(0 0 1) BiPO4 surface (Cmcm), d_slab = 3.6 Å by DFT (PBEsol) => E_vac − E_CBM 4.0 eV
zinc-blende SnGe, gallium dopant on a tin site (Ga_{Sn}), 1 out of 16 by optB88-vdW (remark: doubtful) => mean density of states in a window of roughly ±0.4 eV centred on EF 0.118 states/eV per atom
Zr2TaC2N (I4/mmm), (001) surface, 20.5 Å film by r2SCAN meta-GGA => surface energy 1.7 J m⁻²
NbC (I4/mmm), with +1.6% equibiaxial strain applied parallel to (001) by rSCAN => mean density of states in a window of roughly ±0.4 eV centred on EF 0.362 states/eV per atom
MoCrAl (I4mm) by DFT (PBEsol) => C13 141.0 GPa, C33 282.3 GPa, C44 90.34 GPa, Poisson's ratio (Voigt–Reuss–Hill average) 0.291, longitudinal acoustic velocity (polycrystalline average) 6.797 km s⁻¹, isotropic aggregate VS 3.687 km s⁻¹
(10-10) NaBaBi surface (P-62m), d_slab = 14.8 Å by DFT (PBEsol) => avg. NN distance rNN 3.333 Å, film thickness (nucleus to nucleus) 13.45 Å, shortest interatomic distance 3.200 Å
InGaPAs (I212121), selenium dopant on an arsenic site (Se_{As}), 1 out of 8 by DFT (PBE) => unit-cell parameter a 5.884 Å, length of lattice vector b 5.887 Å, c-axis lattice parameter 11.67 Å, average nearest-neighbor distance at the 4-coordinate dopant site 2.673 Å, volume change per atom 1.343 %
Sc3BiSb4Se4Te8, 2D form by MACE-MPA-0 (machine-learned potential) => mixing energy relative to isostructural BiSbSeTe2 and ScSbSeTe2 sheets -2.441 meV/atom